Simulation summary

BEEF-vdW gives a (110)-oriented surface of BiCoCuIn [Pmc21] (12.9 Å thick film) a density of states within about 0.2 eV of the Fermi level of 0.791 states/eV per atom.

r²SCAN+rVV10+SOC predicts that Se10Sn3Zr2 [C2/m] has a mean electron effective mass of 0.73 m_e.

HSE06 predicts that a (100)-oriented surface of HfIn3Pd4 [I4/mmm] (4.6 Å thick film) has a work function of 4.49 eV.

DD-r²SCANH gives Ti substituting for Ga (site 2 of 2) in Ag2CdGa2S8Zn3 [P1] (1 of 4 replaced) a computed widest gap near the Fermi level of 2.437 eV, a computed gap between filled and empty levels of 2.437 eV, a net spin moment of the cell of 1 μB and a largest spin moment on one atom of 0.843 μB.

r2SCAN gives the (110) surface of Y2CuGa [Fm-3m] (12.3 Å film) a surface energy of 1.15 J/m2.

HSE06 predicts that a (11-20)-oriented surface of FrO2Y [P63/mmc] (7.1 Å thick film) has an ionization energy of 3.63 eV.

BEEF-vdW gives In substituting for Mg in MgO4V2 [I41/amd] (1 of 4 replaced) (remark: not the ground state; doubtful: it includes the strain energy of another functional's geometry) a substitution energy of 4.01 eV.

PBEsol predicts that Al10As5Ga2Sb6Si [P3m1] (middle dopant pair) (remark: doubtful: the reference from which the result counts may be unsound) has an interaction energy of the pair (negative for attraction) of -0.008 eV.

r²SCAN+D3(BJ)-ATM gives a two-dimensional crystal of diindium trisulfide [Pbam] (2 monolayers) an ionization energy of 6.58 eV.

r2SCAN gives a (010)-oriented surface of Au2GaSn2 [Cmc21] (6.5 Å thick film) a mean distance to the nearest neighbour of 2.710 Å, a distance between the film's outermost nuclei of 4.960 Å and a shortest distance between two atoms of 2.600 Å.

HSE06 gives C2InSSc4 [P-6m2] a computed band gap of 0.00 eV.

PBEsol predicts that a neutral Cr vacancy in AuCr4GaS8 [F-43m] (28-atom supercell) (remark: not the ground state) has a density of states within about 0.4 eV of the Fermi level of 0.329 states/eV per atom, a spin polarisation near the Fermi level of 72.91 %, a net spin moment of the cell of 17.94 μB and a largest spin moment on one atom of 2.681 μB.

r²SCAN+D3(BJ)-ATM gives neutral N on the As site (next to 3 Ga and 1 In) in As2Ga5InN4 [Cm] (36 atoms per supercell, pure elements as reference) a formation energy of -0.81 eV.

HSE06 predicts that NbSiSb [P4/nmm] has a density of states within about 0.4 eV of the Fermi level of 0.159 states/eV per atom.

LDA predicts that a (010)-oriented surface of CaCd2Cs2S4 [C2/m] (6.3 Å thick film) (remark: doubtful: the cell's symmetry or starting geometry may have kept it from a lower structure) has an electron affinity of 2.93 eV.

rev-vdW-DF2 gives a two-dimensional crystal of ordered InTe0.5Se0.5 [P-3m1] (2 monolayers) a computed smallest direct gap of 0.807 eV.

PBEsol gives a neutral W vacancy (site 4 of 4) in TaW [P-1] (32-atom cell, W-rich) a formation energy of 4.57 eV.

PBEsol predicts that Cu substituting for Fe in B2FeO4 [C2/c] (1 of 4 replaced) (remark: not the ground state) has a density of states within about 0.4 eV of the Fermi level of 0.215 states/eV per atom, a spin polarisation near the Fermi level of -85.86 %, a net spin moment of the cell of 13 μB and a largest spin moment on one atom of 3.627 μB.

HISS predicts that ordered Hf0.8Zr0.2Co [P4/mmm] has a computed band gap of 0.00 eV.

r2SCAN predicts that La2Ir2AlGa2 [Cm] has a density of 9.463 g/cm³, a mean distance to the nearest neighbour of 2.710 Å, a lattice constant a of 10.74 Å, a lattice constant b of 4.150 Å, a lattice constant c of 7.353 Å and a β of the conventional cell of 117.5 °.

r2SCAN gives Co3Ir3Ru [P63/m] a density of states within about 0.4 eV of the Fermi level of 1.090 states/eV per atom, a spin polarisation near the Fermi level of 0.87 % and a largest spin moment on one atom of 1.896 μB.

PBEsol predicts that a (100)-oriented surface of Ba4LaO5 [I4] (8.5 Å thick film) has a density of states within about 0.2 eV of the Fermi level of 0.263 states/eV per atom.

HSE06 gives Mg2Se3Te3Zn4 [Cm] a computed widest gap near the Fermi level of 2.169 eV and a computed gap between filled and empty levels of 2.169 eV.

TM gives Sn substituting for Ga in Sc4Au2CuGa [R-3m] (1 in 4) a density of states within about 0.4 eV of the Fermi level of 0.797 states/eV per atom.

PBEsol+DMFT predicts that Pd substituting for Au in As8Au3Ni [R-3] (Pd doping level: 16.7%) has a largest lasting moment of a d shell in the paramagnet of 0.091 μB and a largest instantaneous moment of a d shell of 1.036 μB.

HSE06 gives Mg5O6Zn [P-4m2] a lattice constant a of 5.583 Å, a lattice constant c of 5.574 Å, a density of 2.704 g/cm³, a mean distance to the nearest neighbour of 1.969 Å and a shortest distance between two atoms of 1.966 Å.

r2SCAN predicts that a neutral Rh-on-Cu antisite (site 4 of 4) in RhPt2Cu8 [C2/m] (33-atom cell) has a mean outward shift of the defect site's first shell of neighbours of 0.021 Å and a largest shift of a host atom of 0.051 Å.

PBEsol predicts that IrLiSbSc [F-43m] has a lowest optical phonon at the zone centre (negative if imaginary) of 143.5 cm⁻¹.

sX-LDA predicts that ordered GeSe0.75Te0.25 [Pm] has a computed widest gap near the Fermi level of 0.878 eV and a computed gap between filled and empty levels of 0.878 eV.

HSE06 gives a (001)-oriented surface of Ba2HfS2Se2 [I4/mmm] (16.2 Å thick film) an electron affinity of 3.74 eV.

r2SCAN gives Pb substituting for In (site 1 of 4) in In4Al3As6Sb [Cm] (1 in 12) a substitution energy of 1.50 eV.

PBEsol gives Pb substituting for Al (site 3 of 3) in RuNi4Al5 [P4/mmm] (1 in 20) a density of states within about 0.4 eV of the Fermi level of 0.454 states/eV per atom.